Computed values

- reaction H2* → 2 H* on Al-terminated Al3Ti(110) precovered with 21.4 H per nm², slab area 1.4 × 10⁻¹⁴ cm² per cell: RPBE//rev-vdW-DF2 (remark: the barrier may be too high, as the path starts above the reactants' lowest state; the layer rearranges into a higher form than its reference, and a lower one may exist; DFT didn't follow the whole path; the clean surface's value is doubtful; it binds differently on the clean surface) ΔΔE_TS (covered − clean, each vs. gas phase) 1.16 eV
- short-circuited Ru(0001)/Hf<sub>0.5</sub>Zr<sub>0.5</sub>O<sub>2</sub>(111)/Ru(0001) capacitor with a polar Pca2_1 film, 6 cation planes thick, ordered alloy, hcp Ru strained to fit the film, abrupt single-domain model, polarization counted from cubic fluorite, with Mg in place of all the outermost cations and 1 O removed for each outermost cation at its top interface: PBEsol on r²SCAN+rVV10 geometries (remark: not checked against measurements) difference in average electron barrier height of the two interfaces (polarization up minus down) -0.39 eV, [E(P↑) − E(P↓)]/A 0.02 J/m²